amorphous TiO2 with 4.1 OH per 100 Å² of surface, reaction O-[C6H11]* + Ru(EtCp)2 → O-Ru(EtCp)* + [C6H11]EtCp (Ru(EtCp)2 = bis(ethylcyclopentadienyl)ruthenium) at a full inhibitor layer of 3-hexyne (bound by hexyne + H* → C6H11*; 2.7 per nm²), cell footprint 1.46 nm², gas pressure set to 10 Pa | transition-state theory on r²SCAN+rVV10 (remark: not checked against measurements; a higher saddle may lie on the way; an unconfirmed saddle; one patch of a glass that a learned potential made; the separated products may be too high; with estimated vibrations) | log10 of the net rate per site in s⁻¹, ignoring competing reactions (150 °C): -31.4 | log10 of the net rate per site in s⁻¹, ignoring competing reactions (250 °C): -25.7 | log10 of the net rate per site in s⁻¹, ignoring competing reactions (350 °C): -21.8
amorphous SiO2 with 4.1 OH per 100 Å² of surface, reaction MoF6 → MoF5* + F* at a full inhibitor layer of ethanol (bound by EtOH + OH* → C2H5O* + H2O; 3.4 per nm²), cell footprint 1.45 nm², gas pressure set to 10 Pa | transition-state theory on rev-vdW-DF2//r²SCAN+rVV10 (remark: not checked against measurements; one patch of a glass that a learned potential made; the product can fall back, so it assumes a further step that takes 1 s; the slab has a lower form; with estimated vibrations) | log10 of the net rate per site in s⁻¹, ignoring competing reactions (250 °C): -14.5 | log10 of the net rate per site in s⁻¹, ignoring competing reactions (400 °C): -14.3 | log10 of the net rate per site in s⁻¹, ignoring competing reactions (550 °C): -14.1
amorphous HfO2 with 6.7 OH per nm², reaction O-H* + HfCp2Me2 → O-Hf(C5H5)2Me* + CH4 (HfCp2Me2 = bis(cyclopentadienyl)dimethylhafnium) at a full inhibitor layer of bis(dimethylamino)dimethylsilane (bound by SiMe2(NMe2)2 + H* → SiC4H12N* + C2H7N; 1.7 per nm²), 1.19 nm² cell, gas at 10 Pa | transition-state theory on HSE06-D3(BJ)//r²SCAN+rVV10 (remark: not checked against measurements; one patch of a glass that a learned potential made; with estimated vibrations) | log10 of the net rate per site in s⁻¹, ignoring competing reactions (150 °C): -19.1 | log10 of the net rate per site in s⁻¹, ignoring competing reactions (250 °C): -15.9 | log10 of the net rate per site in s⁻¹, ignoring competing reactions (350 °C): -13.8
Co (0001), bare, reaction [C5H14NSi]* + CoCp2 → C5H5* + [C5H14NSi]Co(C5H5)* (CoCp2 = bis(cyclopentadienyl)cobalt) at a full inhibitor layer of (dimethylamino)trimethylsilane (bound by SiMe3(NMe2) → SiC5H14N* + ½ H2; 2.0 per nm²), less one molecule per cell,, cell footprint 1.47 nm², gas pressure set to 10 Pa | transition-state theory on rev-vdW-DF2//r²SCAN+rVV10 (remark: not checked against measurements; from a constrained structure, not a true saddle; the final products' energy is unknown; with estimated vibrations) | log10 of the net rate per site in s⁻¹, ignoring competing reactions (150 °C): -23.7 | log10 of the net rate per site in s⁻¹, ignoring competing reactions (250 °C): -19.2 | log10 of the net rate per site in s⁻¹, ignoring competing reactions (350 °C): -16.3
H-terminated Si(100)-(2×1), one H per surface dimer atom, reaction Si-H* + Mo(NMe2)4 → Si-NMe2* + MoH(NMe2)3 (Mo(NMe2)4 = tetrakis(dimethylamido)molybdenum), cell footprint 1.18 nm², gas pressure set to 10 Pa | transition-state theory on HSE06-D3(BJ)//r²SCAN+rVV10 (remark: r2SCAN+rVV10 missed its lab check on sticking probabilities; an electron probably moves on adsorption; from a constrained structure, not a true saddle; with estimated vibrations) | log10 of the net rate per site in s⁻¹, ignoring competing reactions (150 °C): -6.4 | log10 of the net rate per site in s⁻¹, ignoring competing reactions (250 °C): -5.4 | log10 of the net rate per site in s⁻¹, ignoring competing reactions (350 °C): -4.7 | log10 of the net rate per site in s⁻¹, ignoring competing reactions (450 °C): -4.2
Mo (110), bare, reaction MoO2Cl2 → MoO2Cl* + Cl* at a full inhibitor layer of acetic acid (bound by AcOH → C2H3O* + O* + ½ H2; 3.9 per nm²), less one molecule per cell,, cell footprint 1.54 nm², gas pressure set to 10 Pa | transition-state theory on rev-vdW-DF2//r²SCAN+rVV10 (remark: not checked against measurements; the product can fall back, so it assumes a further step that takes 1 s; with estimated vibrations) | log10 of the net rate per site in s⁻¹, ignoring competing reactions (250 °C): 4.2 | log10 of the net rate per site in s⁻¹, ignoring competing reactions (400 °C): 3.9 | log10 of the net rate per site in s⁻¹, ignoring competing reactions (550 °C): 2.6
bare W(110), reaction SiH2I2 → SiH2I* + I* at a full inhibitor layer of butanethiol (bound by BuSH → C4H9* + S* + ½ H2; 2.7 per nm²), less one molecule per cell,, 1.48 nm² cell, gas at 10 Pa | transition-state theory on r²SCAN+rVV10 (remark: not checked against measurements; the product can fall back, so it assumes a further step that takes 1 s; with estimated vibrations) | log10 of the net rate per site in s⁻¹, ignoring competing reactions (250 °C): 0.4 | log10 of the net rate per site in s⁻¹, ignoring competing reactions (400 °C): 0.3 | log10 of the net rate per site in s⁻¹, ignoring competing reactions (550 °C): 0.3
bare Ru(10-10), reaction SiMe3(NMe2) → SiMe3* + NMe2* (SiMe3(NMe2) = (dimethylamino)trimethylsilane), 0.92 nm² cell, gas at 10 Pa | transition-state theory on r²SCAN+rVV10 (remark: this method missed its lab check on sticking probabilities; r2SCAN+rVV10's magnetism here may be an artefact; the product can fall back, so it assumes a further step that takes 1 s; with estimated vibrations) | log10 of the net rate per site in s⁻¹, ignoring competing reactions (150 °C): 0.1 | log10 of the net rate per site in s⁻¹, ignoring competing reactions (250 °C): 2.3 | log10 of the net rate per site in s⁻¹, ignoring competing reactions (350 °C): 1.9 | log10 of the net rate per site in s⁻¹, ignoring competing reactions (450 °C): -0.1
amorphous Al2O3 with 7.2 OH per 100 Å² of surface, reaction [C6H6N]* + Mo(CO)6 → [C6H6N]Mo(CO)5* + CO at a full inhibitor layer of aniline (bound by aniline + OH* → C6H6N* + H2O; 4.5 per nm²), less one molecule per cell,, cell footprint 1.11 nm², gas pressure set to 10 Pa | transition-state theory on optB88-vdW//r²SCAN+rVV10 (remark: not checked against measurements; one patch of a glass that a learned potential made; the slab has a lower form; with estimated vibrations) | log10 of the net rate per site in s⁻¹, ignoring competing reactions (150 °C): -14.1 | log10 of the net rate per site in s⁻¹, ignoring competing reactions (250 °C): -11.4 | log10 of the net rate per site in s⁻¹, ignoring competing reactions (350 °C): -9.6
GaN(0001) with 75% of the surface Ga atoms bearing OH and 25% bearing H2O, reaction OH* + aniline → NHPh* + H2O, cell footprint 1.05 nm², gas pressure set to 10 Pa | transition-state theory on optB88-vdW//r²SCAN+rVV10 (remark: r2SCAN+rVV10 missed its lab check on sticking probabilities; other bonds change too; the polar slab has an unscreened field; the slab has a lower form) | log10 of the net rate per site in s⁻¹, ignoring competing reactions (150 °C): -8.3 | log10 of the net rate per site in s⁻¹, ignoring competing reactions (250 °C): -7.3 | log10 of the net rate per site in s⁻¹, ignoring competing reactions (350 °C): -6.7 | log10 of the net rate per site in s⁻¹, ignoring competing reactions (450 °C): -6.2
Cu2O(100) with a bridging OH density of 5.6 nm⁻², as a model of the native oxide on Cu, reaction O-H* + RuO4 → O* and (RuO4·H)*, cell footprint 1.43 nm², gas pressure set to 10 Pa | transition-state theory on HSE06-D3(BJ)//r²SCAN+rVV10 (remark: r2SCAN+rVV10 missed its lab check on sticking probabilities; an electron probably moves on adsorption; its electronic state is in doubt; the product can fall back, so it assumes a further step that takes 1 s) | log10 of the net rate per site in s⁻¹, ignoring competing reactions (150 °C): -7.1 | log10 of the net rate per site in s⁻¹, ignoring competing reactions (250 °C): -6.0 | log10 of the net rate per site in s⁻¹, ignoring competing reactions (350 °C): -5.9 | log10 of the net rate per site in s⁻¹, ignoring competing reactions (450 °C): -6.7
amorphous MoO3 surface bearing 4.1 OH groups per square nanometer, a model of the native oxide on Mo metal, reaction O-[C6H11]* + MoO2Cl2 → O-MoO2Cl* + [C6H11]Cl at a full inhibitor layer of 3-hexyne (bound by hexyne + H* → C6H11*; 2.7 per nm²), less one molecule per cell,, cell footprint 1.46 nm², gas pressure set to 10 Pa | transition-state theory on HSE06-D3(BJ)//r²SCAN+rVV10 (remark: not checked against measurements; an unconfirmed saddle; one patch of a glass that a learned potential made; with estimated vibrations) | log10 of the net rate per site in s⁻¹, ignoring competing reactions (250 °C): -15.5 | log10 of the net rate per site in s⁻¹, ignoring competing reactions (400 °C): -12.3 | log10 of the net rate per site in s⁻¹, ignoring competing reactions (550 °C): -10.2
TiN(111), with a full layer of O in the places of the next N, and H on one O in three, reaction O-H* + Ru(tmm)(CO)3 → O-Ru(CO)3(tmm·H)* (Ru(tmm)(CO)3 = tricarbonyl(trimethylenemethane)ruthenium) at a full inhibitor layer of trimethoxy(propyl)silane (bound by Si(nPr)(OMe)3 + H* → SiC5H13O2* + CH4O; 1.8 per nm²), less one molecule per cell,, 1.62 nm² cell, gas at 10 Pa | transition-state theory on r²SCAN+rVV10 (remark: not checked against measurements; from a constrained structure, not a true saddle; the product can fall back, so it assumes a further step that takes 1 s; with estimated vibrations) | log10 of the net rate per site in s⁻¹, ignoring competing reactions (150 °C): -6.4 | log10 of the net rate per site in s⁻¹, ignoring competing reactions (250 °C): -7.8 | log10 of the net rate per site in s⁻¹, ignoring competing reactions (350 °C): -8.8
Cu (111), bare, reaction Hf(NMe2)4 → Hf(NMe2)3* + NMe2* (Hf(NMe2)4 = tetrakis(dimethylamido)hafnium) at a full inhibitor layer of butylphosphonic acid (bound by BuPO3H2 → PC4H10O3* + ½ H2; 5.4 per nm²), cell footprint 1.48 nm², gas pressure set to 10 Pa | transition-state theory on rev-vdW-DF2//r²SCAN+rVV10 (remark: not checked against measurements; a surface atom is drawn up, over an unknown barrier; from a constrained structure, not a true saddle; its electronic state is in doubt; the final products' energy is unknown; with estimated vibrations) | log10 of the net rate per site in s⁻¹, ignoring competing reactions (150 °C): -46.9 | log10 of the net rate per site in s⁻¹, ignoring competing reactions (250 °C): -39.0 | log10 of the net rate per site in s⁻¹, ignoring competing reactions (350 °C): -33.6
hydroxylated monoclinic ZrO2(-111) facet bearing 4.5 bridging OH groups per square nanometer, reaction O-[C4H12NSi]* + MoO2Cl2 → O-MoOCl2(O[C4H12NSi])* at a full inhibitor layer of bis(dimethylamino)dimethylsilane (bound by SiMe2(NMe2)2 + H* → SiC4H12N* + C2H7N; 2.3 per nm²), cell footprint 1.33 nm², gas pressure set to 10 Pa | transition-state theory on HSE06-D3(BJ)//r²SCAN+rVV10 (remark: not checked against measurements; from a constrained structure, not a true saddle; the product can fall back, so it assumes a further step that takes 1 s; the reference layer relaxed to a lower form; the top may be a constrained point on the way into the layer; with estimated vibrations) | log10 of the net rate per site in s⁻¹, ignoring competing reactions (250 °C): -15.9 | log10 of the net rate per site in s⁻¹, ignoring competing reactions (400 °C): -15.6 | log10 of the net rate per site in s⁻¹, ignoring competing reactions (550 °C): -15.5
amorphous Ta2O5 with 4.7 OH per 100 Å² of surface, reaction OH* + AcOH → OAc* + H2O (AcOH = acetic acid), cell footprint 1.27 nm², gas pressure set to 10 Pa | transition-state theory on HSE06-D3(BJ)//r²SCAN+rVV10 (remark: r2SCAN+rVV10 missed its lab check on sticking probabilities; an approximate top, which may be no true saddle; an upper limit; one patch of a glass that a learned potential made; the slab has a lower form; with estimated vibrations) | log10 of the net rate per site in s⁻¹, ignoring competing reactions (150 °C): 2.9 | log10 of the net rate per site in s⁻¹, ignoring competing reactions (250 °C): 4.4 | log10 of the net rate per site in s⁻¹, ignoring competing reactions (350 °C): 4.4 | log10 of the net rate per site in s⁻¹, ignoring competing reactions (450 °C): 4.3
disordered RuO2 layer on Ru(0001), with 3.8 OH per nm² (a model of ruthenium's native oxide), reaction O-[C4H12NSi]* + MoCl5 → O-MoCl4* + [C4H12NSi]Cl* at a full inhibitor layer of bis(dimethylamino)dimethylsilane (bound by SiMe2(NMe2)2 + H* → SiC4H12N* + C2H7N; 1.9 per nm²), less one molecule per cell,, 1.57 nm² cell, gas at 10 Pa | transition-state theory on optB88-vdW//r²SCAN+rVV10 (remark: not checked against measurements; a lower path may exist; from a constrained structure, not a true saddle; its electronic state is in doubt; one patch of a glass that a learned potential made; the final products' energy is unknown; with estimated vibrations) | log10 of the net rate per site in s⁻¹, ignoring competing reactions (250 °C): -37.0 | log10 of the net rate per site in s⁻¹, ignoring competing reactions (400 °C): -25.8 | log10 of the net rate per site in s⁻¹, ignoring competing reactions (550 °C): -18.7
amorphous Si3N4 with 4.3 NH2 and 4.3 NH per nm², reaction N-H* + RuCpEt(CO)2 → N-Ru(C5H5)(CO)2* + C2H6 (RuCpEt(CO)2 = dicarbonyl(cyclopentadienyl)(ethyl)ruthenium), 1.16 nm² cell, gas at 10 Pa | transition-state theory on rev-vdW-DF2//r²SCAN+rVV10 (remark: this method missed its lab check on sticking probabilities; its edge-sharing tetrahedra may be unusually reactive; one patch of a glass that a learned potential made; the slab has a lower form; with estimated vibrations) | log10 of the net rate per site in s⁻¹, ignoring competing reactions (150 °C): -19.7 | log10 of the net rate per site in s⁻¹, ignoring competing reactions (250 °C): -16.5 | log10 of the net rate per site in s⁻¹, ignoring competing reactions (350 °C): -14.2 | log10 of the net rate per site in s⁻¹, ignoring competing reactions (450 °C): -12.6
amorphous Si2N2O (1.7 NH2/nm², 3.4 OH/nm², 3.4 NH/nm²), reaction O-H* + B2H6 → O-BH2* + BH3* + H2 (with further changes of bonds), cell footprint 1.18 nm², gas pressure set to 10 Pa | transition-state theory on ωB97M-V//r²SCAN+rVV10 (remark: r2SCAN+rVV10 missed its lab check on sticking probabilities; a lower path may exist; its edge-sharing tetrahedra may be unusually reactive; one patch of a glass that a learned potential made; other bonds change too; the slab has a lower form) | log10 of the net rate per site in s⁻¹, ignoring competing reactions (150 °C): -5.8 | log10 of the net rate per site in s⁻¹, ignoring competing reactions (250 °C): -4.5 | log10 of the net rate per site in s⁻¹, ignoring competing reactions (350 °C): -3.6 | log10 of the net rate per site in s⁻¹, ignoring competing reactions (450 °C): -2.9